Computed values

At the PBEsol level, F substituting for O (next to 2 Zr) in HfZrO4 (P-4m2) (1 in 16) (remark: doubtful: it includes the strain energy of another functional's geometry) shows a substitution energy of 1.81 eV. At the PBE level, the Al3 Rh1 (110) surface (#123) (8.1 Å thin film) shows an electronic density of states near the Fermi level (within about 0.2 eV) of 0.560 states/eV per atom.